1. AlN [P63mc], Sn on N's site at the I2 stacking fault on (0001), charge -1: HSE06 on r2SCAN geometries (remark: not checked against measurements) segregation energy (on the site nearest the fault plane, negative if bound, from the side of the polar fault on which the guest's energy is lower) -0.166 eV, segregation energy (on the lowest site near the fault, negative if bound, from the side of the polar fault on which the guest's energy is lower) -0.176 eV
2. cubic W [Im3̄m], W-site S at the energy barrier top for 1/2[111̄] shear on (112): RPBE on r2SCAN geometries (remark: not checked against measurements; a lower structure may be missing) segregation energy (on the site nearest the fault plane, negative if bound) -1.678 eV
3. cubic Nb [Im3̄m], Nb-site Au at the energy barrier top for 1/2[11̄1] shear on (110): r2SCAN (remark: not checked against measurements) segregation energy (on the site nearest the fault plane, negative if bound) 0.212 eV, segregation energy (on the lowest site near the fault, negative if bound) 0.072 eV, change in the fault energy per 1% of sites (estimated for a dilute random solution) 20.5 mJ/m²
4. cubic SiC [F4̄3m], Cu interstitial at a (110) APB, after sliding sideways from the ideal structure, charge +1: HSE06 on r2SCAN geometries (remark: not checked against measurements; the reference site may not be converged) segregation energy (on the lowest site in the fault, negative if bound) 0.159 eV, segregation energy (on the lowest site near the fault, negative if bound) -0.029 eV
5. hexagonal Ru [P6₃/mmc], N interstitial at the (101̄2) CTB: RPBE on r2SCAN geometries (remark: not checked against measurements) segregation energy (on the lowest site in the fault, negative if bound) -0.995 eV
6. cubic Mo [Im3̄m], Mo-site In at the energy barrier top for 1/2[111̄] shear on (112): PBEsol on r2SCAN geometries (remark: not checked against measurements) segregation energy (on the site nearest the fault plane, negative if bound) -0.744 eV
7. cubic Al [Fm3̄m], Al-site Cu at the energy barrier top for 1/6[112̄] shear on (111): PBEsol on r2SCAN geometries (remark: not checked against measurements) segregation energy (on the site nearest the fault plane, negative if bound) 0.009 eV, segregation energy (on the lowest site near the fault, negative if bound) -0.018 eV
8. Si/Ti-terminated C54-TiSi₂(131) with one Ti atom at 0.6 Å depth replaced by B, axes a < b < c, B relaxes off the site: r2SCAN+rVV10 on rescaled rev-vdW-DF2 geometries (remark: the same calculation in rev-vdW-DF2 missed its lab check on pure metals; metastable, as a structure with a displaced host atom lies over 1 eV lower; reference state: metastable, as the impurity lies lower away from the site) segregation energy (from the like site 4.6 Å deep, negative if this site is favored) -0.99 eV
9. cubic Cu [Fm3̄m], gold replacing copper at the intrinsic stacking fault on the (111) plane: r2SCAN (remark: not checked against measurements) segregation energy (on the site nearest the fault plane, negative if bound) -0.012 eV
10. Ag_Ru defect 0.2 Å beneath the CsCl-type RuSi(110) surface with mixed Ru/Si termination: rev-vdW-DF2 (remark: this method missed its lab check on pure metals; reference state: run without spin, though it may be magnetic) segregation energy (from the like site 4.2 Å deep, negative if this site is favored) -1.99 eV
11. Au [Fm-3m], Al on Au's site at the intrinsic stacking fault on (111): PBEsol on rescaled r2SCAN geometries (VASP) (remark: not checked against measurements) segregation energy (on the site nearest the fault plane, negative if bound) -0.055 eV
12. Al3Sc [Pm-3m], Ga on Sc's site at the superlattice intrinsic stacking fault on (111), with a shift of 1/3[-1-12]: PBEsol on r2SCAN geometries (remark: not checked against measurements) segregation energy (on the site nearest the fault plane, negative if bound) -0.389 eV
13. GaAs [F-43m], Cd on Ga's site at the intrinsic stacking fault on (111), charge -1: PBEsol on rescaled r2SCAN geometries (VASP) (remark: not checked against measurements; uncertain by about 0.005 eV from the potential step across the fault) segregation energy (on the site nearest the fault plane, negative if bound, from the side of the polar fault on which the guest's energy is lower) -0.021 eV
14. substitutional O at the Co site 3.0 Å below the Co/Si-terminated CoSi(100) surface, O relaxes off the site: rev-vdW-DF2 (remark: this method missed its lab check on pure metals; run without spin, though it may be magnetic) segregation energy (from the like site 4.3 Å deep, negative if this site is favored) -0.41 eV
15. tetragonal WSi₂ [I4/mmm], W-site Ge at a (110) planar stacking fault (SF), with a shift of 1/4[1-11]: r2SCAN (remark: not checked against measurements) segregation energy (on the site nearest the fault plane, negative if bound) -0.375 eV, segregation energy (on the lowest site near the fault, negative if bound) -0.430 eV
16. W in place of one Si atom 0.4 Å below the Sc-terminated ScSi(010) surface, axes c < a < b: BEEF-vdW on rescaled rev-vdW-DF2 geometries (remark: the same calculation in rev-vdW-DF2 missed its lab check on pure metals; reference state: run without spin, though it may be magnetic) segregation energy (from the like site 5.4 Å deep, negative if this site is favored) -0.12 eV
17. cubic Si [Fd3̄m], Ni interstitial at the (111) CTB, charge 0: PBEsol on rescaled r2SCAN geometries (VASP) (remark: not checked against measurements) segregation energy (on the lowest site in the fault, negative if bound) -0.381 eV
18. hexagonal ZnO [P6₃mc], Fe substituting for Zn at an IDB*-type inversion domain boundary on (101̄0), charge +1: PBEsol on r2SCAN geometries (remark: not checked against measurements) segregation energy (on the site nearest the fault plane, negative if bound) 0.026 eV, segregation energy (on the lowest site near the fault, negative if bound) -0.080 eV
19. cubic ZnTe [F4̄3m], calcium replacing zinc at the intrinsic stacking fault on the (111) plane, charge 0: PBEsol on r2SCAN geometries (remark: not checked against measurements) segregation energy (on the site nearest the fault plane, negative if bound) -0.095 eV
20. cubic TiN [Fm3̄m], N-site F at the energy barrier top for 1/2[11̄0] shear on (110): r2SCAN (remark: not checked against measurements; the reference site may not be converged) segregation energy (on the site nearest the fault plane, negative if bound) -0.607 eV
21. cubic Ir [Fm3̄m], substitutional Ti solute on the Ir site at a coherent (111) twin boundary: r2SCAN (remark: not checked against measurements; the reference site may not be converged) segregation energy (on the site nearest the fault plane, negative if bound) -0.114 eV, segregation energy (on the lowest site near the fault, negative if bound) -0.168 eV
22. cubic RhAl [Pm3̄m], substitutional Sc on the Al sublattice at an anti-phase boundary on (110), with a shift of 1/2[1-11], after sliding sideways from the ideal structure: PBEsol on r2SCAN geometries (remark: not checked against measurements) segregation energy (on the site nearest the fault plane, negative if bound) -0.027 eV
23. hexagonal Ge [P6₃/mmc], interstitial Na at the I3 (T2) stacking fault on (0001), charge +1: PBEsol on rescaled r2SCAN geometries (VASP) (remark: not checked against measurements) segregation energy (on the lowest site in or beside the fault, negative if bound) 0.017 eV
24. hexagonal InN [P6₃mc], O substituting for N at an IDB*-type inversion domain boundary on (101̄0), charge +1: r2SCAN (remark: not checked against measurements) segregation energy (on the site nearest the fault plane, negative if bound) -0.159 eV